Calculated properties

formula  system  functional  remark  result
S diffusion along the coherent interface of Ir(111) with Ru(0001)  matched at 1:1 surface cells, rotated by 0°, Ru strained by 0.5% and 0.5%  GGA-PBEsol  the same calculation in r2SCAN missed its lab check; an idealized interface  relative stability of substitutional S (energy above the lowest-energy S state there) 0.00 eV; energy of the S_Ir–v_Ir pair above the most favourable S configuration there 1.20 eV; relative energy of the S interstitial or interstitialcy, referenced to the most stable S state there 2.15 eV
S diffusion along the Σ13 (320)[001] symmetric tilt grain boundary in fcc Cu  -  r²SCAN  this method missed its lab check  relative stability of substitutional S (energy above the lowest-energy S state there) 0.00 eV; energy of the S_Cu–v_Cu pair above the most favourable S configuration there 0.18 eV; relative energy of the S interstitial or interstitialcy, referenced to the most stable S state there 0.22 eV